First-principles data

Compound	Case	Method	Remark	Result
the aqueous cleavage of the Si-O bond of Si(OH)3-OSi(OSiH3)3 (a cluster model of SiO2) by OH⁻	3 further explicit waters, etchant at 1 mol/L, associative path	ωB97M-V/C-PCM//B3LYP-D4	this method missed its lab check	ΔG of the reactant complex vs. separated reactants (25 °C) -15.7 kJ mol⁻¹; ΔG‡(TS1) vs. separated reactants (Si–O formation + H transfer, 25 °C) 24.4 kJ mol⁻¹; G(adduct intermediate) − G(separated reactants) at 25 °C -3.1 kJ mol⁻¹; Gibbs free energy of TS2 (Si–O bond cleavage) relative to the separated reactants at 25 °C 15.4 kJ mol⁻¹; Gibbs free energy of the product complex relative to the separated reactants at 25 °C -19.9 kJ mol⁻¹
the aqueous cleavage of the Si-Ge bond of SiH2(GeH3)-GeH3 (a cluster model of SiGe) by F⁻	no further explicit waters, etchant at 1 mol/L, associative path	PBE0-D3(BJ)/SMD//B3LYP-D4	this method missed its lab check; with so few waters the separated reactants lie too high, so the etchant seems too reactive	ΔG of the reactant complex vs. separated reactants (25 °C) 16.7 kJ mol⁻¹; G(adduct intermediate) − G(separated reactants) at 25 °C -31.8 kJ mol⁻¹; Gibbs free energy of the product complex relative to the separated reactants at 25 °C -6.1 kJ mol⁻¹
the aqueous oxidation of the Si-Si bond of SiH(OSiH3)(SiH3)-SiH3 (a cluster model of silicon's native oxide) by H2O2 with HCl	3 further explicit waters, etchant at 1 mol/L, its parts already together, one-step oxidation	r2SCAN-D4/SMD//B3LYP-D4	this method missed its lab check	ΔG of the reactant complex vs. separated reactants (25 °C) 30.6 kJ mol⁻¹; transition-state Gibbs free energy relative to separated reactants, formation of 2 Si-O bonds with Si-Si and O-O cleavage and 2 H transfers at 25 °C 80.8 kJ mol⁻¹; Gibbs free energy of the product complex relative to the separated reactants at 25 °C -488.3 kJ mol⁻¹
H3O⁺-assisted cleavage of the Sn–N bond in Sn(OH)3-NHSn(OH)3 (a model cluster for the oxidized tin nitride surface) by HF in water	3 further explicit waters, etchant at 1 mol/L, its parts already together, a path on which the metal first binds the new group	r2SCAN-D4/SMD//B3LYP-D4	this method missed its lab check; includes the metal's uptake of water; the metal may hold too few waters; forms with a further bridge, which can be much lower, were left out	ΔG of the reactant complex vs. separated reactants (25 °C) -149.8 kJ mol⁻¹; G(TS2) − G(separated reactants) for Sn–N bond breaking with H transfer at 25 °C -98.0 kJ mol⁻¹; Gibbs free energy of the product complex relative to the separated reactants at 25 °C -211.7 kJ mol⁻¹
reaction of HF with Ti(OH)2F–OTi(OH)3 (model compound for TiO2) that cleaves the Ti–O linkage in aqueous solution	3 further explicit waters, etchant at 1 mol/L, a path on which the metal first binds the new group	r2SCAN-D4/SMD//B3LYP-D4	this method missed its lab check; includes the metal's uptake of water; the metal may hold too few waters; forms with a further bridge, which can be much lower, were left out	ΔG of the reactant complex vs. separated reactants (25 °C) -12.6 kJ mol⁻¹; ΔG_TS1 relative to the sum of the isolated reactants (Ti–F bond making, T = 25 °C) -4.8 kJ mol⁻¹; G(intermediate) − G(separated reactants) at 25 °C (bond intact, new non-aqua ligand on the metal) -51.9 kJ mol⁻¹; Gibbs free energy of TS2 (Ti–O bond cleavage) relative to the separated reactants at 25 °C 5.9 kJ mol⁻¹; Gibbs free energy of the product complex relative to the separated reactants at 25 °C -27.1 kJ mol⁻¹
wet-chemical oxidation by aqueous ClO⁻ of the Si-Si bond of SiHF-Si on a Si(100)-like edge of a 10-atom Si cage cluster passivated with H	3 further explicit waters, etchant at 1 mol/L, multistep oxidation	ωB97M-V/C-PCM//B3LYP-D4	this method missed its lab check	ΔG of the reactant complex vs. separated reactants (25 °C) 27.1 kJ mol⁻¹; ΔG_TS1 relative to the sum of the isolated reactants (Si–O bond making, T = 25 °C) 36.6 kJ mol⁻¹; G(adduct intermediate) − G(separated reactants) at 25 °C -12.6 kJ mol⁻¹; Gibbs energy of the second transition state relative to the separated reactants (Si-O forms, Si-Si breaks and O-Cl breaks, 25 °C) 18.2 kJ/mol; Gibbs free energy of the product complex relative to the separated reactants at 25 °C -468.4 kJ mol⁻¹
reaction in water in which HF, acting with HCl, cleaves the Si–O bond of a Si(OSiH3)2(OH)-OH cluster used to model SiO2	3 further explicit waters, etchant at 1 mol/L, its parts already together, associative path	PBE0-D3(BJ)/SMD//B3LYP-D4	this method missed its lab check	ΔG of the reactant complex vs. separated reactants (25 °C) 15.8 kJ mol⁻¹; ΔG‡(TS1) relative to separated reactants (Si–F formation + 3 H transfers, 25 °C) 63.9 kJ mol⁻¹; G(adduct intermediate) − G(separated reactants) at 25 °C 26.8 kJ mol⁻¹; Gibbs free energy of TS2 (Si–O bond cleavage) relative to the separated reactants at 25 °C 38.3 kJ mol⁻¹; Gibbs free energy of the product complex relative to the separated reactants at 25 °C -5.9 kJ mol⁻¹
the aqueous oxidation of the Ge-Ge bond of Ge(OGeH3)(GeH3)2-GeH3 (a cluster model of germanium under its native oxide) by HO2⁻	3 further explicit waters, etchant at 1 mol/L, multistep oxidation	ωB97M-V/C-PCM//B3LYP-D4	this method missed its lab check	ΔG of the reactant complex vs. separated reactants (25 °C) 29.3 kJ mol⁻¹; G(adduct intermediate) − G(separated reactants) at 25 °C 12.3 kJ mol⁻¹; ΔG(TS2) vs. separated reactants (Ge–O forming, Ge–Ge and O–O breaking, 25 °C) 70.9 kJ mol⁻¹; Gibbs free energy of the product complex relative to the separated reactants at 25 °C -343.2 kJ mol⁻¹
aqueous cleavage of the In-O bond of [In(OH)3-OSi(OH)3]⁻ (a cluster model of a silicate of In) by H2O2 (keeping its O-O bond)	3 further explicit waters, etchant at 1 mol/L, a path on which the metal first binds the new group	ωB97M-V/SMD//B3LYP-D4	this method missed its lab check; includes the metal's uptake of water; the metal may hold too few waters; forms with a further bridge, which can be much lower, were left out	ΔG of the reactant complex vs. separated reactants (25 °C) -11.0 kJ mol⁻¹; ΔG_TS1 relative to the sum of the isolated reactants (In–O bond making, T = 25 °C) -1.9 kJ mol⁻¹; free energy of intermediate 1 (bond not yet cleaved, new ligand other than water bound to the metal) at 25 °C with respect to the separated reactants -5.7 kJ mol⁻¹; G(TS2, 2 H transfers) − G(separated reactants) at 25 °C 19.9 kJ mol⁻¹; second-intermediate free energy referenced to the free reactants (bond not yet broken, entering group other than water bonded to the metal, 25 °C) 15.2 kJ mol⁻¹
OH⁻-mediated Ta–O bond scission in the Ta2O5 model cluster TaO(OH)2-OTaO(OH)2 in water	1 further explicit water, etchant at 1 mol/L, hydrolysis	ωB97M-V/SMD//B3LYP-D4	this method missed its lab check; includes the metal's uptake of water; the metal may hold too few waters; with so few waters the separated reactants lie too high, so the etchant seems too reactive; forms with a further bridge, which can be much lower, were left out	ΔG of the reactant complex vs. separated reactants (25 °C) -117.3 kJ mol⁻¹; activation free energy ΔG‡ for breaking the Ta-O bond at 25 °C (referenced to infinitely separated reactants) -69.1 kJ mol⁻¹; Gibbs free energy of the product complex relative to the separated reactants at 25 °C -70.3 kJ mol⁻¹
the aqueous cleavage of the Sn-O bond of SnF3-OSi(OH)3 (a cluster model of a silicate of Sn) by F⁻	3 further explicit waters, etchant at 1 mol/L, a path on which the metal first binds the new group	LC-ωPBE-D3(BJ)/SMD//B3LYP-D4	this method missed its lab check; includes the metal's uptake of water; the metal may hold too few waters; forms with a further bridge, which can be much lower, were left out	ΔG of the reactant complex vs. separated reactants (25 °C) -141.6 kJ mol⁻¹; ΔG‡(TS1) relative to separated reactants (Sn–F formation + 2 H transfers, 25 °C) -82.6 kJ mol⁻¹; free energy of intermediate 1 (bond not yet cleaved, new ligand other than water bound to the metal) at 25 °C with respect to the separated reactants -158.1 kJ mol⁻¹; G_rel of the 2nd TS (H transfer, 25 °C, reference: reactants at infinite separation) -124.2 kJ mol⁻¹; second-intermediate free energy referenced to the free reactants (bond not yet broken, entering group other than water bonded to the metal, 25 °C) -133.4 kJ mol⁻¹; Gibbs free energy of the product complex relative to the separated reactants at 25 °C -140.8 kJ mol⁻¹
H2F3⁻-mediated Si–O bond scission in the SiO2 model cluster Si(OH)F2-OSi(OH)3 in water	3 further explicit waters, etchant at 1 mol/L, associative path	PBE0-D3(BJ)/SMD//B3LYP-D4	this method missed its lab check	ΔG of the reactant complex vs. separated reactants (25 °C) -12.2 kJ mol⁻¹; ΔG_TS1 relative to the sum of the isolated reactants (Si–F bond making, T = 25 °C) 17.1 kJ mol⁻¹; Gibbs free energy at 25 °C of adduct intermediate Int1 referenced to the infinitely separated reactants -6.6 kJ mol⁻¹; G_rel of the 2nd TS (H transfer, 25 °C, reference: reactants at infinite separation) 0.4 kJ mol⁻¹; Gibbs free energy of the second intermediate (adduct) relative to the separated reactants at 25 °C -12.5 kJ mol⁻¹; Gibbs free energy change from the separate reactants to transition state 3 (forming the Si–F bond and transferring H) at 25 °C 19.2 kJ mol⁻¹
reaction of SiF3–N(CH3)2 (model compound for SiCN) with HF and the H3O⁺ ion that cleaves the Si–N linkage in water	3 further explicit waters, etchant at 1 mol/L, its parts already together, associative path	ωB97M-V/SMD//B3LYP-D4	this method missed its lab check	ΔG of the reactant complex vs. separated reactants (25 °C) 28.8 kJ mol⁻¹; ΔG‡(TS1) relative to separated reactants (Si–F formation + 2 H transfers, 25 °C) 34.3 kJ mol⁻¹; Gibbs free energy at 25 °C of adduct intermediate Int1 referenced to the infinitely separated reactants -69.3 kJ mol⁻¹; Gibbs free energy change ΔG on going from the separated reactants to the second TS (Si–O bond formation) at 25 °C -50.8 kJ mol⁻¹; Gibbs free energy of the second intermediate (adduct) relative to the separated reactants at 25 °C -75.4 kJ mol⁻¹; Gibbs free energy of TS3 (Si-N bond cleavage and H transfer) relative to the separated reactants at 25 °C -4.6 kJ mol⁻¹
reaction in water in which the ClO⁻ anion oxidizes the Ge–H bond of the Ge cluster model Ge(GeH3)3-H	3 further explicit waters, etchant at 1 mol/L, one-step oxidation	ωB97M-V/SMD//B3LYP-D4	this method missed its lab check	ΔG of the reactant complex vs. separated reactants (25 °C) 29.2 kJ mol⁻¹; Gibbs energy of the transition state relative to the separated reactants (Ge-O forms, H-O forms, Ge-H breaks and O-Cl breaks, 25 °C) 108.9 kJ/mol; Gibbs free energy of the product complex relative to the separated reactants at 25 °C -311.7 kJ mol⁻¹
Si(NH2)2(OH)-NHSiH3 + H3PO4 reaction in water (Si–N bond breaking, silicon nitride cluster model)	1 further explicit water, etchant at 1 mol/L, associative path	ωB97M-V/C-PCM//B3LYP-D4	this method missed its lab check	ΔG of the reactant complex vs. separated reactants (25 °C) -15.5 kJ mol⁻¹; Gibbs free energy at 25 °C of adduct intermediate Int1 referenced to the infinitely separated reactants -44.3 kJ mol⁻¹; G(TS2, 2 H transfers) − G(separated reactants) at 25 °C -17.5 kJ mol⁻¹; Gibbs free energy of the second intermediate (adduct) relative to the separated reactants at 25 °C -40.8 kJ mol⁻¹; ΔG(separated reactants → H-transfer TS3) at 25 °C -13.5 kJ mol⁻¹; free energy of adduct intermediate IM3 with respect to the isolated reactants at 25 °C -30.1 kJ mol⁻¹
the aqueous cleavage of the Ta-O bond of TaO(OH)2-OTaO(OH)2 (a cluster model of Ta2O5) by water (helped by NH3)	3 further explicit waters, etchant at 1 mol/L, hydrolysis	r2SCAN-D4/SMD//B3LYP-D4	this method missed its lab check; includes the metal's uptake of water; the metal may hold too few waters; forms with a further bridge, which can be much lower, were left out	ΔG of the reactant complex vs. separated reactants (25 °C) -122.2 kJ mol⁻¹; Gibbs free energy of the product complex relative to the separated reactants at 25 °C -63.6 kJ mol⁻¹
hydrolysis of the Ge–O bond in the GeO2 cluster model Ge(OH)3-OGe(OH)3 by H2O in aqueous solution	no further explicit waters, etchant at 1 mol/L, direct path with no adduct	ωB97M-V/C-PCM//B3LYP-D4	this method missed its lab check	ΔG of the reactant complex vs. separated reactants (25 °C) 4.1 kJ mol⁻¹; relative free energy of the transition state with respect to the separated reactants, one Ge-O bond forms, another Ge-O bond breaks and H transfers, 25 °C 102.4 kJ mol⁻¹; Gibbs free energy of the product complex relative to the separated reactants at 25 °C 21.2 kJ mol⁻¹
aqueous cleavage of the Si-H bond of Si(OH)-H on an edge of a ten-atom cage cut from silicon and capped with H, as on a (100) face (a cluster model of silicon) by HF with H3O⁺	3 further explicit waters, etchant at 1 mol/L, its parts already together, associative path	PBE0-D3(BJ)/SMD//B3LYP-D4	this method missed its lab check	ΔG of the reactant complex vs. separated reactants (25 °C) 13.0 kJ mol⁻¹; ΔG‡(TS1) vs. separated reactants (Si–F formation + H transfer, 25 °C) 45.7 kJ mol⁻¹; G(adduct intermediate) − G(separated reactants) at 25 °C 48.7 kJ mol⁻¹; G(TS2) − G(separated reactants) for Si–H cleavage with 2 H transfers at 25 °C 70.1 kJ mol⁻¹; Gibbs free energy of the product complex relative to the separated reactants at 25 °C -63.9 kJ mol⁻¹
aqueous cleavage of the Ge-Ge bond of GeH3-GeH3 (a cluster model of germanium) by NH2O⁻	3 further explicit waters, etchant at 1 mol/L, direct path with no adduct	PBE0-D3(BJ)/SMD//B3LYP-D4	this method missed its lab check	ΔG of the reactant complex vs. separated reactants (25 °C) 27.2 kJ mol⁻¹; ΔG(separated reactants → intermediate) at 25 °C, with the bond cleaved and a new substituent on the central atom 80.2 kJ mol⁻¹; ΔG(separated reactants → TS2) for Ge–O bond formation with transfer of H at 25 °C 119.4 kJ mol⁻¹; Gibbs free energy of the product complex relative to the separated reactants at 25 °C 48.1 kJ mol⁻¹
hydrolysis of the Ge–Si bond in the SiGe cluster model GeH2F-SiH3 by H2O in aqueous solution	3 further explicit waters, in pure water, direct path with no adduct	DLPNO-CCSD(T)/CBS//B3LYP-D4 plus ωB97M-V/SMD solvation	this method missed its lab check	ΔG of the reactant complex vs. separated reactants (25 °C) 23.2 kJ mol⁻¹; transition-state free energy at 25 °C for germanium–oxygen bond formation, germanium–silicon bond cleavage and 3 hydrogen transfers, referenced to infinitely separated reactants 182.7 kJ mol⁻¹; Gibbs free energy of the product complex relative to the separated reactants at 25 °C -0.7 kJ mol⁻¹
corner-site Si(OH)-Si bond of a Si10 cluster model of H-terminated Si(111), oxidized in water by a H2O2 + HCl mixture	3 further explicit waters, etchant at 1 mol/L, its parts already together, multistep oxidation	ωB97M-V/C-PCM//B3LYP-D4	this method missed its lab check	ΔG of the reactant complex vs. separated reactants (25 °C) 18.6 kJ mol⁻¹; ΔG‡(TS1) vs. separated reactants (Si–O formation + H transfer, 25 °C) 98.4 kJ mol⁻¹; G(adduct intermediate) − G(separated reactants) at 25 °C 90.1 kJ mol⁻¹; free energy of the second transition state (Si–O bond forming, Si–Si and O–O bonds breaking, hydrogen transfer) with respect to the isolated reactants at 25 °C 120.5 kJ mol⁻¹; Gibbs free energy of the product complex relative to the separated reactants at 25 °C -494.4 kJ mol⁻¹
the aqueous cleavage of the Cd-Se bond of Cd(OH)(H2O)2-SeH (a cluster model of CdSe) by H3PO4	3 further explicit waters, etchant at 1 mol/L, direct path with no adduct	LC-ωPBE-D3(BJ)/SMD//B3LYP-D4	this method missed its lab check; includes the metal's uptake of water; the metal may hold too few waters	ΔG of the reactant complex vs. separated reactants (25 °C) -55.8 kJ mol⁻¹; Gibbs energy of the transition state relative to the separated reactants (2 Cd-O bonds form and Cd-Se breaks, 25 °C) -8.1 kJ/mol; Gibbs free energy of the product complex relative to the separated reactants at 25 °C -19.9 kJ mol⁻¹
Si-O bond scission of the OSG cluster model Si(CH3)(OH)2-OSi(OH)3 by aqueous HO2⁻ (the HO2⁻ O-O bond preserved)	3 further explicit waters, etchant at 1 mol/L, associative path	ωB97M-V/C-PCM//B3LYP-D4	this method missed its lab check	ΔG of the reactant complex vs. separated reactants (25 °C) -27.0 kJ mol⁻¹; ΔG_TS1 relative to the sum of the isolated reactants (Si–O bond making, T = 25 °C) 11.9 kJ mol⁻¹; G(adduct intermediate) − G(separated reactants) at 25 °C 2.4 kJ mol⁻¹; G(TS2) − G(separated reactants) for Si–O bond breaking with H transfer at 25 °C 46.1 kJ mol⁻¹; Gibbs free energy of the product complex relative to the separated reactants at 25 °C 1.0 kJ mol⁻¹
F⁻ attack on a SiF3-OSi(OH)3 cluster representing SiO2 with Si–O bond rupture in aqueous medium	4 further explicit waters, etchant at 1 mol/L, associative path	ωB97M-V/SMD//B3LYP-D4	this method missed its lab check	ΔG of the reactant complex vs. separated reactants (25 °C) 0.4 kJ mol⁻¹; ΔG_TS1 relative to the sum of the isolated reactants (Si–F bond making, T = 25 °C) 3.5 kJ mol⁻¹; Gibbs free energy at 25 °C of adduct intermediate Int1 referenced to the infinitely separated reactants -45.2 kJ mol⁻¹; Gibbs free energy change ΔG on going from the separated reactants to the second TS (Si–O bond formation) at 25 °C -29.4 kJ mol⁻¹; Gibbs free energy of the second intermediate (adduct) relative to the separated reactants at 25 °C -43.5 kJ mol⁻¹; free energy of adduct intermediate IM3 with respect to the isolated reactants at 25 °C -5.2 kJ mol⁻¹